HfZrO₄ (space group #65), point defect Asᵢ by hybrid DFT (HSE06) (remark: a lower state may be missing; the host's gap may be too narrow; this method missed its lab check) → charge-state transition level (-/3-) referenced to the VBM 3.90 eV, charge-state transition level (-/3-) under the CBM 1.42 eV
monoclinic Ga₂O₃, point defect Cr_Ga, charge +2, spin 1/2, on the Ga site with 4 O at a mean 1.84 Å, about Cs symmetry, nucleus: Cr with 4 O at 1.67 to 1.71 Å, part of the defect and with the most spin by r2SCAN on HSE06 geometries → spin density integrated over the atom's Voronoi cell 0.982 electrons
MoAl₃ (space group #12) by rev-vdW-DF2 → shortest Al-Al interatomic distance 2.635 Å, shortest aluminum-molybdenum distance 2.571 Å
transition state of the gas-phase reaction HfCp2Cl2 + SiH(OSiH3)3 → Hf(Si(OSiH3)3)CpCl2 + CpH, singlet path; second reactant: a molecular model of a hydride; surface modeled: silica by ωB97X-D3(BJ) → imaginary frequency magnitude 211 cm⁻¹, Hf···H separation in the additional bonding contact between the reactants 2.13 Å, order of the additional hafnium-hydrogen bond between the two reacting species from Mayer analysis 0.12, Cl···Si separation in the additional bonding contact between the reactants 2.84 Å, order of the additional chlorine-silicon bond between the two reacting species from Mayer analysis 0.17, Hirshfeld charge of the first reactant fragment 0.30 e
amorphous In-Ga-Zn oxide (In:Ga:Zn = 2:3:1), O atom (bonded to 3 Ga; 3.70 Å from the defect) at an O vacancy (charge 0; the missing O was bonded to 1 In and 2 Ga; nearest metals In at 1.4 Å, Ga at 2.0 Å, Ga at 2.5 Å, Zn at 3.5 Å and Ga at 3.5 Å) by DFT (r2SCAN) (remark: not checked against measurements; a learned potential made the glass; with the core hole its sign may differ) → initial-state contribution to the O 1s binding energy shift from the average over O atoms in the defect-free film -0.83 eV, initial-state O 1s core-level binding energy shift relative to the same atom in the defect-free structure 0.01 eV
Si, point defect Zrᵢ, charge 0, spin 1, about C3v symmetry, nucleus: Si with 4 Si at 2.35 to 2.36 Å, 5.96 Å from the atom with the most spin, mean of 6 alike by hybrid DFT (HSE06) (remark: the ground state is unsure; not fully relaxed; the isotropic part lacks core polarization) → smallest-magnitude principal value of the ²⁹Si hyperfine tensor -5.51 MHz, intermediate-magnitude principal value of the ²⁹Si hyperfine tensor -5.60 MHz, ²⁹Si HF tensor principal value Aii (largest in magnitude) -6.64 MHz
the reaction CH2OH* → CH2* + OH* on Al/Co-terminated CoAl(110) by optB88-vdW//rev-vdW-DF2 (remark: not checked against measurements) → ΔE_rxn (species adsorbed separately) -0.90 eV
substitutional Ti at a top-layer Al site of the Al-terminated RuAl(100) surface by r2SCAN+rVV10 on rescaled rev-vdW-DF2 geometries (remark: the same calculation in rev-vdW-DF2 missed its lab check on pure metals) → E_sub (Ti replacing Al, solid Ti and Al as references) -0.18 eV, energy of the impurity at this site relative to the same kind of site 5.8 Å deep (negative means more stable here) 0.52 eV
InGaZnO₄ (space group #10), point defect V_In, with its cations ordered, on the In site with 6 O neighbours at a mean 2.19 Å, net spin 1 μB at charge -2 and 0 μB at charge -3 by DD-r2SCAN (remark: such values missed their lab check) → vertical transition energy for radiative electron capture, initial charge state -2 0.63 eV, vertical photoionisation energy for electron release from charge state -3 3.10 eV, vertical emission energy for radiative capture of a hole by the defect in charge state -3 0.98 eV, Franck-Condon photoionization energy for hole release from charge -2 3.45 eV
ZnO, F_O–V_Zn, in its lowest form at each charge by hybrid DFT (HSE06) (remark: not checked against measurements) → lowest principal value of the defect elastic dipole, q = -1, Fermi energy at the valence-band maximum (expansion positive) 2.9 eV, middle of the three eigenvalues of the elastic dipole P, charge state q = -1, Fermi level pinned at the VBM, P > 0 for expansion 3.1 eV, largest principal value of the elastic dipole tensor in charge state -1 with the Fermi level at the VBM (positive for lattice expansion) 3.9 eV
freestanding (101)-oriented tetragonal HfO₂ (P42/nmc) thin film with a thickness of 6 cation layers, indexed on a 3.6 × 3.6 × 5.2 Å cell, bare, doped with 1 N for O and 1 F for O per 45 Å² cell, dopants in the second cation layer by r2SCAN+rVV10 (remark: not checked against measurements; includes the doped film's leaving its phase) → shortest fluorine–nitrogen distance 4.21 Å, average change in the vectors between bonded atoms far from any dopant 0.49 Å
reaction Ti(CH3CH(CH3)OH)(CH3CH(CH3)O)3N* → Ti(CH3CH(CH3)O)3N* + CH3CH(CH3)OH* on N/Ti-terminated TiN(100) by r2SCAN+rVV10//rev-vdW-DF2 (remark: the same calculation in rev-vdW-DF2 missed its lab check) → Ea from the adsorbed reactant 0.56 eV
gaseous MoCl5(OMe2), name: pentachloro(dimethyl ether)molybdenum by ωB97X-D3(BJ) → zero point energy (ZPE) 2.456 eV
ZrBr⁺ formation from gas-phase ZrOBr (e⁻ + ZrOBr → ZrBr⁺ + O + 2e⁻) by ωB97M-V//ωB97X-D3(BJ) (remark: not checked against measurements) → thermodynamic threshold (T = 0 K) 14.27 eV
H atom elimination from WO₂H₂ upon gas-phase electron capture to leave the WO₂H⁻ anion by r2SCAN-D4//ωB97X-D3(BJ) (remark: not checked against measurements; a ground state's spin is unsure) → thermodynamic threshold (T = 0 K) 1.35 eV
dissociation of an isolated SnH₂Br molecule into SnHBr and H⁻ upon capture of a free electron by CCSD(T)//ωB97X-D3(BJ) (remark: not checked against measurements) → thermodynamic threshold (T = 0 K) 0.84 eV
bare Cu(111), reaction [C11H19O2]* + HfCp(NMe2)3 → NMe2* + [C11H19O2]Hf(C5H5)(NMe2)2* (HfCp(NMe2)3 = (cyclopentadienyl)tris(dimethylamido)hafnium) at a full inhibitor layer of 2,2,6,6-tetramethyl-3,5-heptanedione (enol) (bound by Hthd → C11H19O2* + ½ H2; 1.3 per nm²), 1.48 nm² cell by r2SCAN+rVV10 (remark: not checked against measurements; a product has no bond to the surface, and might desorb) → E(adsorbed products) − E(separated reactants) -1.65 eV
reaction 10/3 RhAl(s) + [RhCl(CO)2]2(g) → 4/3 Al2O3(s) + 2/3 AlCl3(s) + 16/3 Rh(s) + 4 C(s) by r2SCAN+rVV10//rev-vdW-DF2 (remark: this method missed its lab check, putting depositions too far uphill) → ZPE-uncorrected reaction energy (electronic energies only) -12.00 eV, reaction free energy at 200 °C with each gas at 1 bar -10.03 eV, reaction free energy at 300 °C with each gas at 1 bar -9.63 eV, reaction free energy at 400 °C with each gas at 1 bar -9.24 eV
gaseous MoCl4(NEtMe), name: tetrachloro(ethylmethylamido)molybdenum by B2GP-PLYP-D3(BJ)//ωB97X-D3(BJ) (remark: not checked against measurements; the ion is at best metastable) → AIE 7.89 eV
CrB-type ScSi, axes c < a < b by RPBE + Boltzmann transport with electron-phonon scattering (remark: the same calculation in r2SCAN missed its lab check) → ρph along the a axis at 295 K 50.6 μΩ·cm, ρb(295 K), phonon-limited 32.0 μΩ·cm, ρc(295 K), phonon-limited 9.32 μΩ·cm, electron-phonon resistivity ρe-ph at 295 K (inverse of the orientationally averaged conductivity) 18.9 μΩ·cm, electron mean free path λ at 295 K, from the ρλ product and the phonon-limited resistivity 8.43 nm
B-Ta₂O₅, point defect Cᵢ by hybrid DFT (HSE06) (remark: a lower state may be missing; the host's gap is unsure; this method missed its lab check) → charge-state transition level (4+/0) referenced to the VBM 3.57 eV, charge-state transition level (4+/0) under the CBM 1.19 eV, charge-state transition level (0/2-) referenced to the VBM 3.96 eV, charge-state transition level (0/2-) under the CBM 0.80 eV
Al(C2H5)2Cp adsorbed on Al-terminated γ-TiAl(110) by r2SCAN+rVV10//rev-vdW-DF2 (remark: the same calculation in rev-vdW-DF2 missed its lab check; some starts fell apart, so it may be short-lived; the slab's lower magnetic state isn't used) → formation energy (against Al(C2H5)2Cp(g)) -1.31 eV, ΔEf (vs. Al(s), CH₄(g), H₂(g)) 8.36 eV
F on O's site in amorphous In-Zn oxide (In:Zn = 1:2), Fermi level at the conduction band minimum, against ½F2 and ½O2 by HISS (remark: a learned potential made the glass; not checked against measurements; the sites that gave a value needn't be typical; some sites trap no further electrons; some of its traps are shallow in r2SCAN, and may ionise in a larger cell) → SD of E_form over sites (charge state -1) 0.69 eV
bare Mo(110), bis(diethylamino)silane adsorbed on a full inhibitor layer of aniline (bound by aniline → C6H6N* + ½ H2; 2.6 per nm²), less one molecule per cell,, 1.54 nm² cell by r2SCAN+rVV10 → nearest-neighbour distance from the molecule's H to surface Mo 1.83 Å, nearest-neighbour distance from the molecule's Si to surface Mo 2.57 Å, height of the precursor Si atom above the topmost heavy atom of the undisturbed layer -0.2 Å, adsorbate net charge from Bader analysis -0.72 e
CCCH₂CH₂CCHCH₂CH ring adsorbed on Ir(111) by rev-vdW-DF2 → shortest C-Ir distance (adsorbate C, surface Ir) 2.02 Å, max. C-C bond length (adsorbate) 1.55 Å
electron-induced heterolytic cleavage WSF → WS⁺ + F⁻ in the gas phase by CCSD(T)//ωB97X-D3(BJ) (remark: not checked against measurements) → thermodynamic threshold (T = 0 K) 10.09 eV
beta-Si₃N₄, point defect Au_Si, charge -2, spin 1/2, about C1 symmetry, nucleus: N with 2 Si at 1.66 to 1.67 Å and 1 Au at 2.09 Å, 2.09 Å from the atom with the most spin by hybrid DFT (HSE06) → p contribution to the site's PAW-sphere spin magnetisation 0.176 electrons
ZrOs (space group Pm-3m), r2SCAN structure by DFT (r2SCAN) → ballistic conductance per unit area across the (001) plane 0.370 ×10¹⁵ S/m², ballistic conductance per unit area across the (110) plane 0.380 ×10¹⁵ S/m², ballistic conductance per unit area across the (111) plane 0.386 ×10¹⁵ S/m²
Au₂HfAl (space group #225), r2SCAN structure by r2SCAN + spin-orbit coupling + Boltzmann transport with a constant mean free path (remark: the same calculation in r2SCAN missed its lab check; the lattice has imaginary phonons at 295 K in one or more functionals) → initial slope dρ_H/dB of the ordinary Hall resistivity at 295 K (negative if electron-like) -3.76 ×10⁻¹⁰ m³/C
surface decomposition of SiBr₃I* to SiBr₂I* + Br* on the Si termination of NbSi₂(101̄2) by RPBE//rev-vdW-DF2 (remark: not checked against measurements) → ΔE_rxn (species adsorbed separately) -1.16 eV
SiH₂I₂ adsorbed on the clean NiSi(010) surface, indexed in the Pnma setting with b shortest, coverage 0.89 per nm², intact by r2SCAN+rVV10 (remark: partly dissociated, with a bond stretched by over 18%; the thin slab distorts; the surface is metastable, as it has a lower form; at best metastable, as a reacted form is lower in r2SCAN+rVV10) → Q_Bader(adsorbate), net -0.70 e, adsorbate-induced work-function shift, Δφ -0.27 eV
methylated amorphous SiO₂ with 2.8 Si-CH₃/nm² and 1.4 OH/nm² (model of SiOCH), reaction O-H* + Ru(acac)3 → O-Ru(acac)2* + Hacac (Ru(acac)3 = tris(acetylacetonato)ruthenium) at a full inhibitor layer of acetic acid (bound by AcOH + OH* → C2H3O2* + H2O; 0.7 per nm²), 1.45 nm² cell, gas at 10 Pa by transition-state theory on HSE06-D3(BJ)//r2SCAN+rVV10 (remark: not checked against measurements; crowded by its periodic images; one patch of a glass that a learned potential made; the slab may have a lower form; with estimated vibrations) → log10 of the net rate per site in s⁻¹ at 150 °C, ignoring competing reactions -21.7, log10 of the net rate per site in s⁻¹ at 250 °C, ignoring competing reactions -18.5, log10 of the net rate per site in s⁻¹ at 350 °C, ignoring competing reactions -16.3